Computed values

## amorphous Al₂O₃ surface with F at an areal density of 7.2 atoms/nm², surface Al atom (bonded to F and 4 O, and to C of the adsorbate; 1.7 Å below the adsorbate-free surface's top heavy atom) beside intact adsorbed Pt(MeCp)Me3, areal coverage of 0.90 per square nanometer
HSE06 ΔSCF on r²SCAN+rVV10 geometries results
remark: its lab check passed, but had no case like this; one small patch, and a learned potential made the glass; the surface is metastable, as it has a lower form; its calibration, in a metal, may not carry over
Al 2p3/2 binding energy (referenced to the vacuum level of the adsorbate-free surface, calibrated to one measured line): 81.40 eV